{"formula": "gaseous SiH(SiH3)2", "case": "name: hydridobis(silyl)silicon", "xc": "ωB97M-V//ωB97X-D3(BJ)", "proportion of Si 3p character in the extra electron's orbital in the optimised anion structure [%]": 69, "proportion of Si 3s character in the extra electron's orbital in the optimised anion structure [%]": 19, "proportion of H 1s character in the extra electron's orbital in the optimised anion structure [%]": 10, "root-mean-square radius of the excess electron's orbital at the optimized anion geometry [angstrom]": 2.0}
{"formula": "gaseous Si(SiH3)Cl2", "case": "name: dichloro(silyl)silicon", "xc": "ωB97M-V//ωB97X-D3(BJ)", "proportion of Si 3p character in the extra electron's orbital in the optimised anion structure [%]": 52, "proportion of Si 3s character in the extra electron's orbital in the optimised anion structure [%]": 21, "proportion of Cl 3p character in the extra electron's orbital in the optimised anion structure [%]": 18, "proportion of H 1s character in the extra electron's orbital in the optimised anion structure [%]": 4, "proportion of the added electron's orbital lying outside the occupied shells of the free atoms at the optimized anion geometry [%]": 4, "root-mean-square radius of the excess electron's orbital at the optimized anion geometry [angstrom]": 2.1}
{"formula": "gaseous SiHClBr", "case": "name: bromochlorosilyl radical", "xc": "ωB97M-V//ωB97X-D3(BJ)", "proportion of Si 3p character in the extra electron's orbital in the optimised anion structure [%]": 42, "proportion of Si 3s character in the extra electron's orbital in the optimised anion structure [%]": 24, "proportion of Br 4p character in the extra electron's orbital in the optimised anion structure [%]": 14, "proportion of Cl 3p character in the extra electron's orbital in the optimised anion structure [%]": 10, "proportion of H 1s character in the extra electron's orbital in the optimised anion structure [%]": 8, "root-mean-square radius of the excess electron's orbital at the optimized anion geometry [angstrom]": 1.9}
{"formula": "gaseous SiMe2(SiH3)", "case": "name: dimethyl(silyl)silicon", "xc": "ωB97M-V//ωB97X-D3(BJ)", "proportion of Si 3p character in the extra electron's orbital in the optimised anion structure [%]": 65, "proportion of Si 3s character in the extra electron's orbital in the optimised anion structure [%]": 19, "proportion of H 1s character in the extra electron's orbital in the optimised anion structure [%]": 10, "root-mean-square radius of the excess electron's orbital at the optimized anion geometry [angstrom]": 2.0}
{"formula": "gaseous Si(OMe)2(OtBu)", "case": "name: (tert-butoxo)dimethoxosilicon", "xc": "ωB97M-V//ωB97X-D3(BJ)", "proportion of Si 3p character in the extra electron's orbital in the optimised anion structure [%]": 37, "proportion of Si 3s character in the extra electron's orbital in the optimised anion structure [%]": 29, "proportion of O 2p character in the extra electron's orbital in the optimised anion structure [%]": 21, "proportion of C 2p character in the extra electron's orbital in the optimised anion structure [%]": 6, "root-mean-square radius of the excess electron's orbital at the optimized anion geometry [angstrom]": 1.8}
{"formula": "gaseous Si2F6", "case": "name: hexafluorodisilane", "xc": "ωB97M-V//ωB97X-D3(BJ)", "proportion of Si 3p character in the extra electron's orbital in the optimised anion structure [%]": 42, "proportion of Si 3s character in the extra electron's orbital in the optimised anion structure [%]": 30, "proportion of F 2p character in the extra electron's orbital in the optimised anion structure [%]": 16, "proportion of the added electron's orbital lying outside the occupied shells of the free atoms at the optimized anion geometry [%]": 10, "root-mean-square radius of the excess electron's orbital at the optimized anion geometry [angstrom]": 1.9}
{"formula": "gaseous SiH2(NEtMe)", "case": "name: (ethylmethylamido)dihydridosilicon", "xc": "ωB97M-V//ωB97X-D3(BJ)", "proportion of Si 3p character in the extra electron's orbital in the optimised anion structure [%]": 68, "proportion of Si 3s character in the extra electron's orbital in the optimised anion structure [%]": 19, "proportion of H 1s character in the extra electron's orbital in the optimised anion structure [%]": 8, "root-mean-square radius of the excess electron's orbital at the optimized anion geometry [angstrom]": 1.8}
{"formula": "gaseous SiCl(NH2)2", "case": "name: diamidochlorosilicon", "xc": "ωB97M-V//ωB97X-D3(BJ)", "proportion of Si 3p character in the extra electron's orbital in the optimised anion structure [%]": 42, "proportion of Si 3s character in the extra electron's orbital in the optimised anion structure [%]": 29, "proportion of Cl 3p character in the extra electron's orbital in the optimised anion structure [%]": 12, "proportion of H 1s character in the extra electron's orbital in the optimised anion structure [%]": 6, "proportion of N 2p character in the extra electron's orbital in the optimised anion structure [%]": 5, "root-mean-square radius of the excess electron's orbital at the optimized anion geometry [angstrom]": 1.9}
{"formula": "gaseous Si(nBu)Cl2", "case": "name: butyldichlorosilicon", "xc": "ωB97M-V//ωB97X-D3(BJ)", "proportion of Si 3p character in the extra electron's orbital in the optimised anion structure [%]": 41, "proportion of Si 3s character in the extra electron's orbital in the optimised anion structure [%]": 25, "proportion of Cl 3p character in the extra electron's orbital in the optimised anion structure [%]": 17, "proportion of C 2p character in the extra electron's orbital in the optimised anion structure [%]": 9, "root-mean-square radius of the excess electron's orbital at the optimized anion geometry [angstrom]": 1.9}
{"formula": "gaseous SiHMe2Cl", "case": "name: chlorodimethylsilane", "xc": "ωB97M-V//ωB97X-D3(BJ)", "remark": "the ion is at best metastable", "proportion of Si 3p character in the extra electron's orbital in the optimised anion structure [%]": 50, "proportion of Cl 3p character in the extra electron's orbital in the optimised anion structure [%]": 17, "proportion of Si 3s character in the extra electron's orbital in the optimised anion structure [%]": 16, "proportion of H 1s character in the extra electron's orbital in the optimised anion structure [%]": 11, "root-mean-square radius of the excess electron's orbital at the optimized anion geometry [angstrom]": 2.0}
{"formula": "gaseous SiHF2Cl", "case": "name: chlorodifluorosilane", "xc": "ωB97M-V//ωB97X-D3(BJ)", "remark": "the ion is at best metastable", "proportion of Si 3p character in the extra electron's orbital in the optimised anion structure [%]": 39, "proportion of Si 3s character in the extra electron's orbital in the optimised anion structure [%]": 24, "proportion of Cl 3p character in the extra electron's orbital in the optimised anion structure [%]": 17, "proportion of F 2p character in the extra electron's orbital in the optimised anion structure [%]": 10, "proportion of the added electron's orbital lying outside the occupied shells of the free atoms at the optimized anion geometry [%]": 6, "root-mean-square radius of the excess electron's orbital at the optimized anion geometry [angstrom]": 1.8}
{"formula": "gaseous SiMe3", "case": "name: trimethylsilyl radical", "xc": "ωB97M-V//ωB97X-D3(BJ)", "proportion of Si 3p character in the extra electron's orbital in the optimised anion structure [%]": 59, "proportion of Si 3s character in the extra electron's orbital in the optimised anion structure [%]": 19, "proportion of H 1s character in the extra electron's orbital in the optimised anion structure [%]": 10, "proportion of C 2p character in the extra electron's orbital in the optimised anion structure [%]": 5, "proportion of the added electron's orbital lying outside the occupied shells of the free atoms at the optimized anion geometry [%]": 4, "root-mean-square radius of the excess electron's orbital at the optimized anion geometry [angstrom]": 2.0}
{"formula": "gaseous SiH2(SiMe3)", "case": "name: dihydrido(trimethylsilyl)silicon", "xc": "ωB97M-V//ωB97X-D3(BJ)", "proportion of Si 3p character in the extra electron's orbital in the optimised anion structure [%]": 75, "proportion of Si 3s character in the extra electron's orbital in the optimised anion structure [%]": 16, "root-mean-square radius of the excess electron's orbital at the optimized anion geometry [angstrom]": 1.9}
{"formula": "gaseous Si2Cl6", "case": "name: hexachlorodisilane (HCDS)", "xc": "ωB97M-V//ωB97X-D3(BJ)", "proportion of Si 3p character in the extra electron's orbital in the optimised anion structure [%]": 31, "proportion of Si 3s character in the extra electron's orbital in the optimised anion structure [%]": 30, "proportion of Cl 3p character in the extra electron's orbital in the optimised anion structure [%]": 28, "proportion of the added electron's orbital lying outside the occupied shells of the free atoms at the optimized anion geometry [%]": 8, "root-mean-square radius of the excess electron's orbital at the optimized anion geometry [angstrom]": 2.3}
{"formula": "gaseous SiHFCl2", "case": "name: dichlorofluorosilane", "xc": "ωB97M-V//ωB97X-D3(BJ)", "proportion of Si 3p character in the extra electron's orbital in the optimised anion structure [%]": 35, "proportion of Cl 3p character in the extra electron's orbital in the optimised anion structure [%]": 31, "proportion of Si 3s character in the extra electron's orbital in the optimised anion structure [%]": 23, "proportion of the added electron's orbital lying outside the occupied shells of the free atoms at the optimized anion geometry [%]": 5, "root-mean-square radius of the excess electron's orbital at the optimized anion geometry [angstrom]": 2.0}
{"formula": "gaseous SiFBr", "case": "name: bromofluorosilylene", "xc": "ωB97M-V//ωB97X-D3(BJ)", "proportion of Si 3p character in the extra electron's orbital in the optimised anion structure [%]": 86, "proportion of Br 4p character in the extra electron's orbital in the optimised anion structure [%]": 6, "proportion of F 2p character in the extra electron's orbital in the optimised anion structure [%]": 5, "root-mean-square radius of the excess electron's orbital at the optimized anion geometry [angstrom]": 2.0}
{"formula": "gaseous SiF2(SMe)", "case": "name: difluoro(methanethiolato)silicon", "xc": "ωB97M-V//ωB97X-D3(BJ)", "proportion of Si 3p character in the extra electron's orbital in the optimised anion structure [%]": 36, "proportion of Si 3s character in the extra electron's orbital in the optimised anion structure [%]": 29, "proportion of S 3p character in the extra electron's orbital in the optimised anion structure [%]": 18, "proportion of F 2p character in the extra electron's orbital in the optimised anion structure [%]": 10, "root-mean-square radius of the excess electron's orbital at the optimized anion geometry [angstrom]": 1.9}
{"formula": "gaseous Si(O)HBr", "case": "name: bromohydridooxosilicon", "xc": "ωB97M-V//ωB97X-D3(BJ)", "proportion of Si 3p character in the extra electron's orbital in the optimised anion structure [%]": 35, "proportion of O 2p character in the extra electron's orbital in the optimised anion structure [%]": 20, "proportion of Si 3s character in the extra electron's orbital in the optimised anion structure [%]": 19, "proportion of Br 4p character in the extra electron's orbital in the optimised anion structure [%]": 10, "proportion of H 1s character in the extra electron's orbital in the optimised anion structure [%]": 8, "proportion of the added electron's orbital lying outside the occupied shells of the free atoms at the optimized anion geometry [%]": 7}
{"formula": "gaseous Si(O)MeCl", "case": "name: chloro(methyl)oxosilicon", "xc": "ωB97M-V//ωB97X-D3(BJ)", "proportion of Si 3p character in the extra electron's orbital in the optimised anion structure [%]": 32, "proportion of Si 3s character in the extra electron's orbital in the optimised anion structure [%]": 20, "proportion of O 2p character in the extra electron's orbital in the optimised anion structure [%]": 19, "proportion of Cl 3p character in the extra electron's orbital in the optimised anion structure [%]": 7, "proportion of C 2p character in the extra electron's orbital in the optimised anion structure [%]": 5, "proportion of the added electron's orbital lying outside the occupied shells of the free atoms at the optimized anion geometry [%]": 10}
{"formula": "gaseous Si(nPr)F2", "case": "name: difluoro(propyl)silicon", "xc": "ωB97M-V//ωB97X-D3(BJ)", "proportion of Si 3p character in the extra electron's orbital in the optimised anion structure [%]": 43, "proportion of Si 3s character in the extra electron's orbital in the optimised anion structure [%]": 26, "proportion of C 2p character in the extra electron's orbital in the optimised anion structure [%]": 12, "proportion of F 2p character in the extra electron's orbital in the optimised anion structure [%]": 10, "proportion of the added electron's orbital lying outside the occupied shells of the free atoms at the optimized anion geometry [%]": 5, "root-mean-square radius of the excess electron's orbital at the optimized anion geometry [angstrom]": 1.9}
{"formula": "gaseous SiH(vinyl)", "case": "name: hydrido(vinyl)silicon", "xc": "ωB97M-V//ωB97X-D3(BJ)", "proportion of Si 3p character in the extra electron's orbital in the optimised anion structure [%]": 77, "proportion of C 2p character in the extra electron's orbital in the optimised anion structure [%]": 22, "root-mean-square radius of the excess electron's orbital at the optimized anion geometry [angstrom]": 2.2}
{"formula": "gaseous SiCl2(SH)", "case": "name: dichloro(sulfanyl)silicon", "xc": "ωB97M-V//ωB97X-D3(BJ)", "proportion of Si 3p character in the extra electron's orbital in the optimised anion structure [%]": 34, "proportion of Si 3s character in the extra electron's orbital in the optimised anion structure [%]": 28, "proportion of Cl 3p character in the extra electron's orbital in the optimised anion structure [%]": 21, "proportion of S 3p character in the extra electron's orbital in the optimised anion structure [%]": 11, "root-mean-square radius of the excess electron's orbital at the optimized anion geometry [angstrom]": 2.0}
{"formula": "gaseous Si(NEt2)(OMe)2", "case": "name: (diethylamido)dimethoxosilicon", "xc": "ωB97M-V//ωB97X-D3(BJ)", "proportion of Si 3p character in the extra electron's orbital in the optimised anion structure [%]": 41, "proportion of Si 3s character in the extra electron's orbital in the optimised anion structure [%]": 27, "proportion of O 2p character in the extra electron's orbital in the optimised anion structure [%]": 17, "proportion of C 2p character in the extra electron's orbital in the optimised anion structure [%]": 4, "root-mean-square radius of the excess electron's orbital at the optimized anion geometry [angstrom]": 1.8}
{"formula": "gaseous SiEt", "case": "name: ethylsilicon", "xc": "ωB97M-V//ωB97X-D3(BJ)", "proportion of Si 3p character in the extra electron's orbital in the optimised anion structure [%]": 96, "root-mean-square radius of the excess electron's orbital at the optimized anion geometry [angstrom]": 2.0}